First-principles data

Mg₂Mn₃Ge₃ (P6₃/mcm) by r²SCAN → mean atomic volume 17.8 Å³ per atom
NaCeS₂ (R-3m) by GGA-PBE → mean atomic volume 25.0 Å³ per atom
NiC₃Bi (R-3m) by r2SCAN+rVV10 → mean atomic volume 15.3 Å³ per atom
LaSc₃O₆ (P6₃/m) by r²SCAN → mean atomic volume 13.6 Å³ per atom
Li5InTe4 (I-4) by HSEsol → mean atomic volume 28.0 Å³ per atom
NaNdTe₂ (I4₁/amd) by r2SCAN+rVV10 → mean atomic volume 32.8 Å³ per atom
CrZrS2 (P-3m1) by r²SCAN → mean atomic volume 17.1 Å³ per atom
NiPdSi₂ (P4/nmm), without spin polarization by r²SCAN → mean atomic volume 12.8 Å³ per atom
Zr₃Te₃SeS (R-3m) by r2SCAN+rVV10 → mean atomic volume 26.1 Å³ per atom
LiMnNiSi (P4/nmm) by r²SCAN → mean atomic volume 12.1 Å³ per atom
Cr₃O₈ (P-3) by r²SCAN → mean atomic volume 13.9 Å³ per atom
Be(BF₄)₂ (I-42d) by r²SCAN → mean atomic volume 15.0 Å³ per atom